Task: estimate the r²SCAN result for ScCuAg (I4mm).
Answer: (ρλ)_ab 14.69 10⁻¹⁶ Ω m² and out-of-plane (c-axis) ρλ product 16.60 10⁻¹⁶ Ω m²